| Compound | Symmetry | System | measured | Theory | Remark | Formation energy [eV/atom] |
|---|---|---|---|---|---|---|
| rhombohedral F5 Li1 Rb4 | R-3m, rhombohedral | - | - | WC | - | -2.76 |
| hexagonal Au3 Sb1 | P-6m2, hexagonal | - | - | optB88-vdW | doubtful: it includes the strain energy of another functional's geometry | 0.17 |
| hexagonal P6 Ta5 | P6_3/mcm, hexagonal | - | - | DFT-LDA | doubtful: it includes the strain energy of another functional's geometry | -0.61 |
| tetragonal Hf1 O5 W1 | I4mm, tetragonal | - | - | DFT (PBE) | doubtful: it includes the strain energy of another functional's geometry | -2.56 |
| cubic In1 O3 Sc1 | Pm-3m, cubic | - | - | SevenNet-l3i5 (machine-learned potential) | - | -1.80 |
| HfZr3Se8 | Cmmm | - | - | MACE-MPA-0 (machine-learned potential) | - | -1.05 |
| In2Ga3Al3N8 | Pm | - | - | DFT-LDA | doubtful: it includes the strain energy of another functional's geometry | -0.87 |
| hexagonal B1 Fe1 N2 | P-6m2, hexagonal | - | - | PET-OMat-S (machine-learned potential) | doubtful: it includes the strain energy of another functional's geometry | 0.04 |
| MnZnTe2 | R3m | - | - | DFT (PBEsol) | not the ground state | -0.11 |
| orthorhombic Cs1 Li1 Mn1 O3 | Cmcm, orthorhombic | - | - | PBE+U | - | -1.90 |
| orthorhombic Fe1 Mn1 O5 Sr2 | Fmmm, orthorhombic | - | - | PBE+U | - | -2.48 |
| As1 Ge1 Se1 | - | ultrathin sheet | - | PBE+D3(BJ) | - | -0.04 |
| monoclinic Cu1 In1 O1 | P2/c, monoclinic | - | - | DFT (PBEsol) | - | -0.46 |
| rhombohedral Bi2 Pt2 Sr1 Zr1 | R3m, rhombohedral | - | - | PET-MAD-S 1.6 (machine-learned potential) | - | -0.89 |
| tetragonal Ag1 O4 Re1 | I4_1/a, tetragonal | - | formation enthalpy = -176 kcal/mol (298 K) | RPBE | doubtful: it includes the strain energy of another functional's geometry | -1.15 |
| rhombohedral Co12 Mo3 Ta1 | R-3m, rhombohedral | - | - | SevenNet-0 (machine-learned potential) | - | -0.12 |